Crystal; System; Method; Remark; Result
clean RuAl(110) slab; "P atom (in HP; bonded to H, and to 2 Ru of the surface) of reacted PH3 (split into HP (on Ru) and 2 × H (on Ru)), adsorbate coverage of 1.00 per nm²"; PBEsol ΔSCF on r2SCAN+rVV10 geometries; "its lab check passed, but had no case like this; other products may be lower"; EB(P 2p3/2) (EF = 0, calibrated to one experimental line) 129.17 eV
bare InP(110); "surface P atom (bonded to 3 In, and to F of the adsorbate; 0.4 Å below the adsorbate-free surface's top heavy atom) beside reacted F2 (split into F (on P) and F (on In)), coverage 0.68 per nm²"; PBEsol ΔSCF on r2SCAN+rVV10 geometries; "its lab check passed, but had no case like this; other products may be lower"; "phosphorus 2p3/2 ionisation energy referred to the adsorbate-free surface's vacuum level after calibration against a single measured line 135.32 eV; P 2p3/2 CLS relative to the substrate component 1.81 eV"